r2SCAN+rVV10 gives WF$_6$ adsorbed on a bare In$_{0.5}$Ga$_{0.5}$As(110) slab (non-dissociative adsorption, θ = 0.69 nm⁻²) (remark: the alloy is an ordered stand-in) a shortest W-As bond length between adsorbate and surface of 2.82 Å and a maximum change in W–F bond length upon adsorption of 0.122 Å.